DFT results

In experiments on GeTe (R3m), the electron affinity is 4.2 eV (2e+20 carriers per cm³, from Al-Al2O3-GeTe junction, tunnelling). r2SCAN+rVV10 gives the (112̄0) face of alpha-GeTe [R3m] (terminated by a half-occupied layer of GeTe over GeTe, from the bulk band edges) an electron affinity (EA) of 4.07 eV.